First-principles data

Ca2PdAl3 (P63/mmc), (10-10) surface, 14.5 Å film
functional: DFT (PBEsol)
remark: doubtful
DOS near E_F (about ±0.2 eV): 0.421 states/eV per atom

Cu2HfS3 (P21/m), (100) surface, 12.1 Å film
functional: DFT (r2SCAN)
electron affinity χ: 4.3 eV